DFT results

Formula & Symmetry & Case & Theory & Remark & Result \\
\hline
InGaZnO$_{4}$ & P2/m, No. 10 & W-for-In substitution neighboring a native O interstitial, C1-symmetry configuration with q = +3, row-wise Ga–Zn order & r²SCAN & further local modes may be missing & bond length O-O (at the defect) 1.431 Å; net spin moment 0 μB \\
bare NiSi(010), in the setting Pnma, whose b is the shortest axis & - & O atom (bonded to O, and to Si of the surface; one of 2 alike) of intact adsorbed O2, coverage 0.89 per nm² & r2SCAN+rVV10 & the thin slab distorts; the surface is metastable, as it has a lower form; at best metastable, as a reacted form is lower & bond length O-O 1.49 Å; bond length O-Si (to the surface) 1.69 Å; height above the adsorbate-free surface's top heavy atom 1.5 Å \\
HfZrO$_{4}$ & Pc, No. 7 & Si-for-Hf substitution neighboring a native O interstitial, polar o-phase, Hf/Zr on alternating (001) planes, q = 0, defect point group C1 & PBEsol at r2SCAN's lattice & the structure may be metastable in r2SCAN & bond length O-O (at the defect) 1.429 Å; mean distance from Si to 3 O neighbours (for the defect's Si) 1.784 Å \\
monoclinic ZrO2 & P21/c & Ti on Zr's site next to interstitial O, charge 0, C1 symmetry & HSE06 at r2SCAN's lattice & the structure may be metastable in r2SCAN & bond length O-O (at the defect) 1.441 Å \\